crystal, symmetry, theory, cell volume per atom [A^3/atom]
monoclinic (C4H4N2)(C2I2), C2/m, rev-vdW-DF2, 15.7
orthorhombic Mg2CdAsAt3, Pmm2, r2SCAN+rVV10, 37.4